DFT results

formula	symmetry	system	theory	remark	result
Zn₂Sb₂O₇	C2/c	-	DFT-r2SCAN	-	energy of formation -1.43 eV/atom
LaSc₂Ga₂	I4/mmm	-	PBEsol+SOC	-	density of states within about 0.2 eV of the Fermi level 0.892 states/eV per atom
Pt2Pd2Cd	Immm	-	DFT-PBEsol	doubtful: it relaxed to a cell whose proportions differ from the given one's by over 8%	volume 15.4 Å³/atom
ScNiF6	R-3	at 1.5 GPa	PET-OMat-S (machine-learned potential)	without LO-TO splitting	top optical phonon 619 cm-1